TaAlCu4 (space group F-43m) by SCAN → electronic DOS in a window of about ±0.4 eV centered on the Fermi energy 0.672 states/eV per atom
MgSc2Co (space group P4/mmm) by HISS (remark: doubtful: the average over energy may be far from the value at the Fermi level itself, and can even change the other way) → electronic DOS in a window of about ±0.4 eV centered on the Fermi energy 0.275 states/eV per atom, near-E_F spin polarization 69.10 %
Zr5Fe2Pd (space group I4/mcm), molybdenum-for-iron substitution, 1 in 8 by DFT-HSE06 → electronic DOS in a window of about ±0.4 eV centered on the Fermi energy 0.626 states/eV per atom
Ta7NbC8 (space group P2/m) by r2SCAN-L → electronic DOS in a window of about ±0.4 eV centered on the Fermi energy 0.313 states/eV per atom
AuSn3 (space group C2), neutral tin-on-gold antisite, 32-atom cell by DFT-r2SCAN → electronic DOS in a window of about ±0.4 eV centered on the Fermi energy 0.426 states/eV per atom
La2NiAl4Ge2 (space group I4/mmm), yttrium-for-lanthanum substitution, 1 in 8 by r2SCAN+rVV10 → electronic DOS in a window of about ±0.4 eV centered on the Fermi energy 0.400 states/eV per atom
CoCuAl4 (space group P3m1) by r2SCAN+rVV10 → electronic DOS in a window of about ±0.4 eV centered on the Fermi energy 0.398 states/eV per atom, near-E_F spin polarization -22.21 %, maximum spin magnetic moment on a single atom 1.043 μ_B
Sr2Ag3AlSn4 (space group C222), europium-for-strontium substitution, 1 in 6 by DFT-PBEsol → electronic DOS in a window of about ±0.4 eV centered on the Fermi energy 0.477 states/eV per atom, near-E_F spin polarization 44.59 %, total magnetization of the cell 6.897 μ_B, maximum spin magnetic moment on a single atom 6.867 μ_B
NbPd5Zn (space group P4/mmm) by HISS → electronic DOS in a window of about ±0.4 eV centered on the Fermi energy 0.151 states/eV per atom
half-Heusler MgNiSb (space group F-43m), Cd substituting for Mg, 12.5% Cd by SG4 → electronic DOS in a window of about ±0.4 eV centered on the Fermi energy 0.459 states/eV per atom
SnPt4Se10 (space group P-3m1), neutral selenium vacancy (site 4 of 5), 45-atom cell by TASK → electronic DOS in a window of about ±0.4 eV centered on the Fermi energy 0.179 states/eV per atom
Pd5Se8 (space group I-4m2) by DFT (LDA) → electronic DOS in a window of about ±0.4 eV centered on the Fermi energy 0.476 states/eV per atom
TiTaC (space group R3m) by DFT-HSE06 → electronic DOS in a window of about ±0.4 eV centered on the Fermi energy 0.445 states/eV per atom
MgPd2Cu (space group P4/mmm) by DFT-r2SCAN → electronic DOS in a window of about ±0.4 eV centered on the Fermi energy 0.241 states/eV per atom
MgScNiCu (space group F-43m), neutral Cu vacancy, 32-atom cell by DFT-HSE06 → electronic DOS in a window of about ±0.4 eV centered on the Fermi energy 0.534 states/eV per atom
Ge2SiC (space group Pm), neutral silicon vacancy (next to 2 Ge and 2 Si), 24-atom cell by optB88-vdW → electronic DOS in a window of about ±0.4 eV centered on the Fermi energy 0.137 states/eV per atom
SrIrCoSi2 (space group I-4m2) by DFT-PBEsol → electronic DOS in a window of about ±0.4 eV centered on the Fermi energy 0.414 states/eV per atom
GeSb2Te4 (space group R-3m), neutral Ge-on-Sb antisite, 28-atom cell by DFT-r2SCAN → electronic DOS in a window of about ±0.4 eV centered on the Fermi energy 0.398 states/eV per atom
Ag5Al7 (space group Pm) by DFT-PBEsol → electronic DOS in a window of about ±0.4 eV centered on the Fermi energy 0.318 states/eV per atom
EuAg4In8 (space group C2/m), Li substituting for Ag, 1 in 8 by DFT-HSE06 → electronic DOS in a window of about ±0.4 eV centered on the Fermi energy 0.305 states/eV per atom, near-E_F spin polarization 0.63 %, total magnetization of the cell 14.23 μ_B, maximum spin magnetic moment on a single atom 7.033 μ_B
Fe5Ge (space group P-3m1) by DFT (LDA) → electronic DOS in a window of about ±0.4 eV centered on the Fermi energy 0.918 states/eV per atom, near-E_F spin polarization -12.86 %, maximum spin magnetic moment on a single atom 2.363 μ_B
Ag3SiTe4 (space group I-42m) by DFT (LDA) → electronic DOS in a window of about ±0.4 eV centered on the Fermi energy 0.496 states/eV per atom
CaMg11Pd (space group P-1), neutral helium in an interstitial position, 26-atom cell by DFT-r2SCAN → electronic DOS in a window of about ±0.4 eV centered on the Fermi energy 0.438 states/eV per atom
Co3Cu2 (space group Cm), neutral cobalt vacancy (site 5 of 6), 30-atom cell by DFT-HSE06 (remark: doubtful: the run may have ended in a false, metastable or unconverged electronic or spin state) → electronic DOS in a window of about ±0.4 eV centered on the Fermi energy 0.274 states/eV per atom, near-E_F spin polarization -24.21 %, total magnetization of the cell 33.28 μ_B, maximum spin magnetic moment on a single atom 2.169 μ_B
NbNi2 (space group Fd-3m), hafnium-for-niobium substitution, 1 in 8 by DFT-PBEsol → electronic DOS in a window of about ±0.4 eV centered on the Fermi energy 1.341 states/eV per atom, near-E_F spin polarization 0.94 %, maximum spin magnetic moment on a single atom 0.205 μ_B
Pd (space group Fm-3m) by DFT (LDA) → electronic DOS in a window of about ±0.4 eV centered on the Fermi energy 1.697 states/eV per atom
Y2RuAgC (space group P4/mmm), sulfur-for-carbon substitution, 1 in 6 by DFT-PBEsol → electronic DOS in a window of about ±0.4 eV centered on the Fermi energy 0.436 states/eV per atom
Si8C7Ge (space group Pmm2), neutral silicon vacancy (site 3 of 6), 64-atom cell by OFR2 → electronic DOS in a window of about ±0.4 eV centered on the Fermi energy 0.138 states/eV per atom
Ba3Ir4In4 (space group I-42m) by BEEF-vdW → electronic DOS in a window of about ±0.4 eV centered on the Fermi energy 0.704 states/eV per atom
BaPdNiGa (space group R3m), In substituting for Pd, 1 in 8 by DFT-r2SCAN → electronic DOS in a window of about ±0.4 eV centered on the Fermi energy 0.550 states/eV per atom
φ-AgIn2 (space group I4/mcm), Hf substituting for In, 1 in 16 by optB88-vdW → electronic DOS in a window of about ±0.4 eV centered on the Fermi energy 0.443 states/eV per atom
Ca2Cu6P5 (space group I4/mmm), neutral phosphorus vacancy (site 3 of 3), 26-atom cell by DFT (LDA) → electronic DOS in a window of about ±0.4 eV centered on the Fermi energy 0.223 states/eV per atom